Calculated properties

formula & symmetry & theory & formation energy per atom [eV atom⁻¹] \\
\hline
Li$_2$Ga$_2$SeTe$_3$ & Fmm2 & PBEsol & -0.57 \\
SnSi$_5$Ge$_5$C & Cm & revPBE & 0.15 \\